[HSE03] Ni2In3 (space group P-3m1, trigonal), point defect Ta_{Ni}, sublattice concentration 1/12: near-Fermi-level density of states (DOS, window half-width ≈ 0.4 eV) = 0.321 states/eV per atom
[DFT-PBEsol] AuAl (space group P-31m, trigonal), point defect Tl_{Al}, sublattice concentration 1/18: near-Fermi-level density of states (DOS, window half-width ≈ 0.4 eV) = 0.218 states/eV per atom
[SG4] WNi3 (space group Pm-3n), Pt substituting for Ni, 16.7% Pt: near-Fermi-level density of states (DOS, window half-width ≈ 0.4 eV) = 0.403 states/eV per atom
[DFT (r2SCAN)] IrCo9 (space group P-6m2), Ni substituting for Co (site 4 of 5), 2.78% Ni: near-Fermi-level density of states (DOS, window half-width ≈ 0.4 eV) = 0.840 states/eV per atom, spin polarisation of the electronic states near the Fermi level = -58.38 %, net μ_spin per cell = 65.2 Bohr magnetons, largest local magnetic moment (spin contribution) = 1.974 Bohr magnetons
[r2SCAN+rVV10] TaSe3 (tantalum triselenide) (space group P2_1/m, monoclinic), point defect Y_{Ta} (site 2 of 2), sublattice concentration 1/8: near-Fermi-level density of states (DOS, window half-width ≈ 0.4 eV) = 0.156 states/eV per atom
[hybrid DFT (HSE06)] CaMgAg6 (space group Pmm2, orthorhombic), point defect Au_{Ag} (site 3 of 4), sublattice concentration 1/24: near-Fermi-level density of states (DOS, window half-width ≈ 0.4 eV) = 0.258 states/eV per atom
[DFT-PBEsol] WMoP2Sb2 (space group Cm), Te substituting for Sb (next to 1 Mo, 1 P and 2 W), 12.5% Te: near-Fermi-level density of states (DOS, window half-width ≈ 0.4 eV) = 0.314 states/eV per atom
[hybrid DFT (HSE06)] YB6 (space group Pm-3m), In substituting for Y, 1 in 8: near-Fermi-level density of states (DOS, window half-width ≈ 0.4 eV) = 0.096 states/eV per atom
[DFT (r2SCAN)] Pa3As4 (space group I-43d, cubic): near-Fermi-level density of states (DOS, window half-width ≈ 0.4 eV) = 1.683 states/eV per atom
[DFT (LDA)] ScFe4P2 (space group P4_2/mnm, tetragonal): near-Fermi-level density of states (DOS, window half-width ≈ 0.4 eV) = 1.063 states/eV per atom, spin polarisation of the electronic states near the Fermi level = -3.48 %, largest local magnetic moment (spin contribution) = 0.440 Bohr magnetons
[TM] Sc3Pt2Au (space group P4/mmm): near-Fermi-level density of states (DOS, window half-width ≈ 0.4 eV) = 0.651 states/eV per atom
[DFT-PBEsol] LaNi2Si2 (space group P4/nmm, tetragonal): near-Fermi-level density of states (DOS, window half-width ≈ 0.4 eV) = 0.642 states/eV per atom
[WC] Cu14AlSn (space group Amm2), neutral B interstitial, 48-atom cell: near-Fermi-level density of states (DOS, window half-width ≈ 0.4 eV) = 0.287 states/eV per atom
[r2SCAN+SOC] W3P (space group C2, monoclinic), point defect As_{P}, sublattice concentration 1/8: near-Fermi-level density of states (DOS, window half-width ≈ 0.4 eV) = 0.580 states/eV per atom
[hybrid DFT (HSE06)] Sc4SeS3 (space group Cmmm, orthorhombic), point defect P_{S} (site 1 of 2), sublattice concentration 1/12: near-Fermi-level density of states (DOS, window half-width ≈ 0.4 eV) = 0.367 states/eV per atom
[DFT (r2SCAN)] TaMoCN (space group P3m1, trigonal), point defect B_{C} (site 2 of 2), 12.5% B substitution: near-Fermi-level density of states (DOS, window half-width ≈ 0.4 eV) = 0.328 states/eV per atom
[r2SCAN+D3(BJ)] 1T-VS2 (space group P-3m1), Sb substituting for V, 1 in 9: near-Fermi-level density of states (DOS, window half-width ≈ 0.4 eV) = 0.378 states/eV per atom, spin polarisation of the electronic states near the Fermi level = 74.95 %, net μ_spin per cell = 8.887 Bohr magnetons, largest local magnetic moment (spin contribution) = 1.328 Bohr magnetons
[hybrid DFT (HSE06)] FeAl3Si2 (space group Pbcn), Ga substituting for Si, 1 in 8: near-Fermi-level density of states (DOS, window half-width ≈ 0.4 eV) = 0.196 states/eV per atom
[DFT-PBEsol] Sc3GaCN (space group P-3m1, trigonal), point defect Zn_{Ga}, sublattice concentration 1/6: near-Fermi-level density of states (DOS, window half-width ≈ 0.4 eV) = 0.592 states/eV per atom
[hybrid DFT (HSE06)] MgIn2AlSn2 (space group Ibam) (remark: doubtful): near-Fermi-level density of states (DOS, window half-width ≈ 0.4 eV) = 0.279 states/eV per atom
[hybrid DFT (HSE06)] HfZrCo2Ni2In2 (space group P-4m2, tetragonal): near-Fermi-level density of states (DOS, window half-width ≈ 0.4 eV) = 0.147 states/eV per atom, spin polarisation of the electronic states near the Fermi level = 80.59 %, largest local magnetic moment (spin contribution) = 1.794 Bohr magnetons, alloy formation enthalpy from the F-43m parent compounds HfCoNiIn and ZrCoNiIn = 0.063 meV per atom
[optB86b-vdW] PdCu8 (space group I4/mmm, tetragonal): near-Fermi-level density of states (DOS, window half-width ≈ 0.4 eV) = 0.293 states/eV per atom
[DFT (LDA)] Sc7Co2Se2 (space group Imm2, orthorhombic), point defect Bi_{Sc} (next to 3 Se), sublattice concentration 1/21: near-Fermi-level density of states (DOS, window half-width ≈ 0.4 eV) = 0.842 states/eV per atom
[DFT (LDA)] Ti4CuAl (space group P4/mmm, tetragonal): near-Fermi-level density of states (DOS, window half-width ≈ 0.4 eV) = 0.950 states/eV per atom